DFT results

crystal, space group, system, theory, remark, radial distance R of the 3 nearest N atoms from Cd [Å], k_stretch(Cd–N) for the 3 nearest N atoms [eV/Å²], d(Cd–N) for the 4th nearest N atom [Å], Cd–N stretching force constant for the 4th nearest N atom [eV/Å²]
wurtzite AlN, P63mc, "Cd on Al's site, charge -1", HSE06, "from a small supercell, whose images affect the defect strongly", 2.15, 8.6, 2.18, 7.0